Simulation summary

Task: estimate the PET-OMAD-S (machine-learned potential) result for Ta2O5 (Cmmm) (+2% uniaxial strain along [010], other dimensions held) (remark: without LO-TO splitting).
Answer: highest phonon wavenumber at q = 0 (without LO–TO splitting) 778 cm^-1

Q: What does PET-OMAD-S+D3(BJ) (machine-learned potential) give for ordered In0.75Ga0.25Se0.75S0.25 (P3m1) (+1.6% biaxial strain in the (0001) plane) (remark: without LO-TO splitting)?
A: The highest phonon wavenumber at q = 0 (without LO–TO splitting) is 276 cm^-1.

Task: estimate the PBEsol result for RuFe3Si4 (R3) (+0.5% biaxial strain in the (0001) plane) (remark: without LO-TO splitting).
Answer: highest phonon wavenumber at q = 0 (without LO–TO splitting) 476 cm^-1

Task: estimate the PET-OMAD-S (machine-learned potential) result for Ga6Sb5Bi (P-4m2) (remark: without LO-TO splitting).
Answer: highest phonon wavenumber at q = 0 (without LO–TO splitting) 217 cm^-1